Calculated properties

Within G₀W₀@r2SCAN, before the exciton, KYO2 [R-3m] is found to have a calculated band gap by G0W0, before the exciton of 6.55 eV.
Within G₀W₀@r2SCAN, before the exciton, beta-calcium tetraborate is found to have a calculated band gap by G0W0, before the exciton of 10.65 eV.
Within G₀W₀@r2SCAN, before the exciton, NaSrP [P-62m, #189] is found to have a calculated band gap by G0W0, before the exciton of 2.54 eV.
Within G₀W₀@r2SCAN, before the exciton, zinc cadmium thiocyanate (CdZn(SCN)4) [C2, #5] is found to have a calculated band gap by G0W0, before the exciton of 6.83 eV.
Within G₀W₀@r2SCAN, before the exciton, alpha-AgVO3 [C2/c] is found to have a calculated band gap by G0W0, before the exciton of 3.29 eV.
Within G₀W₀@r2SCAN, before the exciton, MgTi5As2O16 [Cmmm, #65] is found to have a calculated band gap by G0W0, before the exciton of 3.50 eV.
Mg2Ga2O5 [P2_1, #4] was studied in G₀W₀@r2SCAN, before the exciton, where its calculated band gap by G0W0, before the exciton equals 5.82 eV.
Within G₀W₀@r2SCAN, before the exciton, Cs2Se3 [Cmc2_1, #36] is found to have a calculated band gap by G0W0, before the exciton of 2.28 eV.
Sc2MoO6 [P312, #149] was studied in G₀W₀@r2SCAN, before the exciton, where its calculated band gap by G0W0, before the exciton equals 3.65 eV.
ZnBe(SeCN)4 [P2_1, #4] was studied in G₀W₀@r2SCAN, before the exciton, where its calculated band gap by G0W0, before the exciton equals 6.04 eV.
Within G₀W₀@r2SCAN, before the exciton, Cs2(CN)(N3) [Pnma, #62] is found to have a calculated band gap by G0W0, before the exciton of 7.68 eV.
Within G₀W₀@r2SCAN, before the exciton, rubidium hexafluoroantimonate (RbSbF6) [R-3, #148] is found to have a calculated band gap by G0W0, before the exciton of 10.52 eV.
Na3PS4 [I-43m] was studied in G₀W₀@r2SCAN, before the exciton, where its calculated band gap by G0W0, before the exciton equals 4.38 eV.
KGeBrCl2 [Pnma, #62] was studied in G₀W₀@r2SCAN, before the exciton, where its calculated band gap by G0W0, before the exciton equals 5.21 eV.
Hg4B4O8·H2O [C2, #5] was studied in G₀W₀@r2SCAN, before the exciton, where its calculated band gap by G0W0, before the exciton equals 5.29 eV.
Na2MgSnS4 [P2/m] was studied in G₀W₀@r2SCAN, before the exciton, where its calculated band gap by G0W0, before the exciton equals 2.24 eV.